Simulation summary

ordered Sn2CdSe1.5Te1.5 (#10), at 2 GPa; LDA; V/N 25.9 Å³/atom
ordered Sn0.75Ge0.25Te (#65); r²SCAN; V/N 30.8 Å³/atom
Li4Nb4SO7 (#8), +0.75% biaxial strain in the (001) plane; r²SCAN; V/N 10.5 Å³/atom
CdAuF5 (#2), -0.75% biaxial strain in the (001) plane; PET-OMat-S+D3(BJ) (machine-learned potential); V/N 16.4 Å³/atom